[PBE0-D3(BJ)//ωB97X-D3(BJ)] gas-phase reaction SiF4 + N2H4 → SiF3NHNH2 + HF: reaction enthalpy ΔHr (298 K) = 63.5 kJ/mol
[r2SCAN-D4//ωB97X-D3(BJ)] gas-phase NH3 oxidative addition at the iridium center of [Ir(acac)(CO)2] affording [IrH(acac)(NH2)(CO)2], acac: acetylacetonate (remark: the same calculation in ωB97M-V missed its lab check on transition metals' reaction enthalpies; the path may end in a higher isomer of the product): reaction enthalpy ΔHr (298 K) = 78.4 kJ/mol
[r2SCAN-D4//ωB97X-D3(BJ)] gas-phase silylation Ni(tmeda)Cl2 + Si2H6 → Ni(tmeda)(SiH3)Cl + SiH3Cl, tmeda: tetramethylethylenediamine (remark: not checked against measurements): reaction enthalpy ΔHr (298 K) = 24.1 kJ/mol
[ωB97M(2)//PBE0-D3(BJ)] gas-phase reaction BHCl2 → BHCl + Cl (remark: not checked against measurements): heat of reaction, ΔH, at 298 K = 511.5 kJ/mol